DFT results

| Formula | Space group | System | Method | Remark | Result |
|---|---|---|---|---|---|
| TDMASn on bare Ti(0001) | - | coverage 0.84 per nm², reacted: split into SnC2H6N (on Ti), C2H5N (on Ti), 3 × H (on Ti), C2H6N (on Ti) and C2H4N (on Ti), 3 Sn-N and 3 C-H bonds opened | vdW-DF2 | the same calculation in r2SCAN+rVV10 missed its lab check; may include a change of the slab's magnetic state | reactive adsorption energy from the gas (negative if exothermic) -9.40 eV |
| 4H-SiC | P63mc | As on Si's site next to a vacancy of Si, on the hexagonal site of Si and the quasi-cubic site of Si, net spin 3 μB at charge 0 and 2 μB at charge -1, in a metastable form at charge -1 | r2SCAN | the same atoms are lower as another defect; the spin is unsure; such values missed their lab check | relaxation energy (charge 0, from the geometry of charge -1) 0.27 eV; Huang Rhys factor (charge 0, from the geometry of charge -1) 4.2; effective phonon energy (charge 0, along the 0/-1 configuration coordinate) 53 meV; relaxation energy (charge -1, from the geometry of charge 0) 0.25 eV; Huang Rhys factor (charge -1, from the geometry of charge 0) 3.9; effective phonon energy (charge -1, along the 0/-1 configuration coordinate) 53 meV |
| wurtzite gallium nitride | P6₃mc | Ca–Mn defect pair (Ca_Ga–Mn_Ga), net spin 2 μB at charge +1 and 3 μB at charge 0 | HISS | such barriers missed their lab check, and real ones can be far lower | Marcus capture barrier (electron capture at charge +1) 2.10 eV; classical capture barrier from the configuration-coordinate curves (hole capture at charge 0) 0.02 eV; Marcus capture barrier (hole capture at charge 0) 0.00 eV |
| Si vacancy near the interface of a HfO₂/SiO₂ stack on Si(110) | - | 2.7 Å into the Si from interface 4, the lower (110) face of Si against SiO2, at a site bonded to 4 Si | HSE06 | one site in one model | net spin moment (charge state 0) 0.00 μB; shortest distance across the vacancy, Si-Si (charge state 0) 2.63 Å; largest Hirshfeld spin of one atom, on Si (charge state 0) 0.23 μB |
| Ba-doped m-HfO₂ (P21/c), 6.25 cat% Ba, with 3.12% compensating O vacancies | - | clamped to the polar phase's (001) plane at -2% biaxial strain, in its own lowest orientation, one quasi-random Hf30Ba2O62 cell | r2SCAN+rVV10 | the monoclinic phase is strongly distorted | mean Bader charge of Ba 1.53 e; mean Bader charge of Hf 2.71 e; mean Bader charge of O -1.36 e |
| amorphous phase of In-Ga-Zn-O with 2:1:2 cation stoichiometry | - | In atom (bonded to 5 O; 3.38 Å from the defect) at an O vacancy (charge +2; the missing O was bonded to 3 In; nearest metals In at 2.3 Å, In at 2.4 Å, In at 2.5 Å, Zn at 3.2 Å and In at 3.4 Å) | LAK on r2SCAN geometries | such values missed their lab check, which had only other elements; a learned potential made the glass; includes a lasting rearrangement of the glass | quadrupole coupling C_Q of ¹¹⁵In -286 MHz |
| H-terminated Si(100)-(2×1) (one H per dimer atom) | - | C atom (in C5H9O2; bonded to 3 H and C; one of 2 alike) of reacted acetylacetone (enol) (turned into C5H9O2 (with H from the slab, on Si)), coverage 0.85 per nm² | r2SCAN ΔSCF on r2SCAN+rVV10 geometries | not checked against measurements; other products may be lower | core-level C 1s binding-energy shift (relative to C bonded to 3 H and C in gaseous Hacac, a mean over 2 such atoms) -1.82 eV; initial-state part of the C 1s shift (relative to C bonded to 3 H and C in gaseous Hacac, a mean over 2 such atoms) -0.30 eV; final-state (screening) part of the C 1s shift (relative to C bonded to 3 H and C in gaseous Hacac, a mean over 2 such atoms) -1.52 eV |
| amorphous In-Zn-O with In:Zn = 1:2 | - | O atom (bonded to 2 In and 2 Zn at 1.87 to 2.17 Å), defect-free, quenched sample 4 | r2SCAN | such values missed their lab check; a learned potential made the glass | quadrupole coupling C_Q of ¹⁷O 0.99 MHz; field-gradient asymmetry η 0.34 |